Calculated properties

At the r²SCAN level, rock salt MgSe ([001] axis strained uniaxially by +1.2%) shows a static relative permittivity of 17.9. At the r²SCAN level, Sc<sub>2</sub>YAlN<sub>4</sub> (space group P3m1) (in the unit cell of Sc<sub>2</sub>InAlN<sub>4</sub>) shows a static relative permittivity of 11.7. According to r²SCAN, MgB<sub>2</sub>GeN<sub>4</sub> (space group I-42m) ([100] axis strained uniaxially by -1.2%) has a static relative permittivity of 11.2. At the GGA-PBEsol level, 15R-ZnS (space group R3m) shows a static relative permittivity of 8.9. Experimentally, ZnS (cubic, F-43m) has a static permittivity of 8.37 (single crystal, 298 K). According to GGA-PBEsol, KNa2LaI6 (space group R3) has a static relative permittivity of 7.0. At the GGA-PBEsol level, BaPdO<sub>3</sub> (space group R-3) (remark: doubtful) shows a static relative permittivity of 17.1. According to GGA-PBEsol, Mg2BeHgZn2Te6 (space group C2) (under +6.75% shear between [100] and [010]) (remark: doubtful) has a static relative permittivity of 11.6. At the GGA-PBEsol level, KTiF5 (space group Immm) (remark: doubtful: two programs disagree under PBEsol) shows a static relative permittivity of 16.0.